* gas-phase dissociation SiMe2(NEt2)⁺ → SiMe2 + NEt2⁺ (rearranged): ωB97M-V//ωB97X-D3(BJ) (remark: not checked against measurements) dissociation energy (T = 0 K) 2.64 eV
* gas-phase dissociation MoOCl(OMe)⁻ → MoCl(OMe) + O⁻: ωB97M-V//ωB97X-D3(BJ) (remark: not checked against measurements) dissociation energy (T = 0 K) 6.73 eV
* gas-phase dissociation HfMe(NMe2)⁺ → HfMe⁺ + NMe2: ωB97M-V//ωB97X-D3(BJ) (remark: not checked against measurements; spin-contaminated) dissociation energy (T = 0 K) 4.11 eV
* gas-phase dissociation SnH3(SiMe3)⁺ → SnH3 + SiMe3⁺: ωB97M-V//ωB97X-D3(BJ) (remark: not checked against measurements) dissociation energy (T = 0 K) 0.83 eV
* dissociation of gas-phase IrBr⁺ into Ir⁺ and Br: ωB97M-V//ωB97X-D3(BJ) (remark: not checked against measurements; includes a large, rough spin-orbit shift; a ground state's spin is unsure) dissociation energy (T = 0 K) 3.01 eV
* the gas-phase dissociation AlMe3(NMe3)⁺ → AlMe2(NMe3) + CH3⁺: ωB97M-V//ωB97X-D3(BJ) (remark: not checked against measurements) dissociation energy (T = 0 K) 5.75 eV
* gas-phase fragmentation of ZrF2(OH)2⁺ to F⁺ and neutral ZrF(OH)2: ωB97M-V//ωB97X-D3(BJ) (remark: not checked against measurements) dissociation energy (T = 0 K) 12.86 eV
* cleavage of the free Te(SH) cation into Te⁺ and a neutral SH fragment: ωB97M-V//ωB97X-D3(BJ) (remark: not checked against measurements; a ground state's spin is unsure) dissociation energy (T = 0 K) 2.72 eV
* the gas-phase dissociation Hf(MeCp)Me(OMe)⁻ → Hf(MeCp)Me⁻ + OCH3: ωB97M-V//ωB97X-D3(BJ) (remark: not checked against measurements; more diffuse functions might bind the anion more) dissociation energy (T = 0 K) 4.93 eV
* gas-phase fragmentation of C2H4⁺ to H⁺ and neutral C2H3, parent molecule: ethylene: ωB97M-V//ωB97X-D3(BJ) (remark: not checked against measurements) dissociation energy (T = 0 K) 7.92 eV
* gas-phase dissociation Sr(allyl)2⁺ → Sr(allyl) + allyl⁺: ωB97M-V//ωB97X-D3(BJ) (remark: not checked against measurements) dissociation energy (T = 0 K) 4.01 eV
* gas-phase reaction Zr(NH2)⁻ → Zr⁻ + NH2: ωB97M-V//ωB97X-D3(BJ) (remark: not checked against measurements; an atom's spin-orbit lowering may be too small) dissociation energy (T = 0 K) 4.10 eV
* gas-phase dissociation Se(SiMe3)Cl⁺ → Se(SiMe3)⁺ + Cl: ωB97M-V//ωB97X-D3(BJ) (remark: not checked against measurements) dissociation energy (T = 0 K) 2.71 eV
* gas-phase dissociation AlMe2(NMe2)⁻ → AlMe(NMe2) + CH3⁻: ωB97M-V//ωB97X-D3(BJ) (remark: not checked against measurements; the ion is at best metastable) dissociation energy (T = 0 K) 3.32 eV
* Ru(OH)⁺ + OH dissociation channel of isolated Ru(OH)2⁺: ωB97M-V//ωB97X-D3(BJ) (remark: not checked against measurements; a ground state's spin is unsure) dissociation energy (T = 0 K) 2.88 eV
* gas-phase dissociation Zn(NEt2)2⁺ → Zn(NEt2) + NEt2⁺ (rearranged): ωB97M-V//ωB97X-D3(BJ) (remark: not checked against measurements) dissociation energy (T = 0 K) 1.11 eV
* gas-phase dissociation SiF3(OtBu)⁻ (in loosely held pieces) → SiF2(OtBu) + F⁻: ωB97M-V//ωB97X-D3(BJ) (remark: not checked against measurements) dissociation energy (T = 0 K) 3.90 eV
* gas-phase fragmentation of the WOCl2⁻ anion to Cl⁻ and neutral WOCl: ωB97M-V//ωB97X-D3(BJ) (remark: not checked against measurements) dissociation energy (T = 0 K) 3.11 eV
* the gas-phase dissociation SnFI⁻ → SnF + I⁻: ωB97M-V//ωB97X-D3(BJ) (remark: not checked against measurements) dissociation energy (T = 0 K) 1.32 eV
* the gas-phase dissociation InH(OH)⁺ → In(OH) + H⁺: ωB97M-V//ωB97X-D3(BJ) (remark: not checked against measurements) dissociation energy (T = 0 K) 7.27 eV
* splitting of YBr2(NH2)⁺ in vacuum into neutral YBr2 and the NH2 cation: ωB97M-V//ωB97X-D3(BJ) (remark: not checked against measurements) dissociation energy (T = 0 K) 6.41 eV
* Ge(SiH3)2⁻ + SiH3 dissociation channel of gas-phase Ge(SiH3)3⁻: ωB97M-V//ωB97X-D3(BJ) (remark: not checked against measurements) dissociation energy (T = 0 K) 2.93 eV
* gas-phase dissociation BMe2(NCO)⁻ → BMe2 + NCO⁻: ωB97M-V//ωB97X-D3(BJ) (remark: not checked against measurements; the ion is at best metastable) dissociation energy (T = 0 K) 2.09 eV
* gas-phase dissociation Ru(CO)3(NMe3)⁻ → Ru(CO)2(NMe3)⁻ + CO: ωB97M-V//ωB97X-D3(BJ) (remark: not checked against measurements) dissociation energy (T = 0 K) 1.70 eV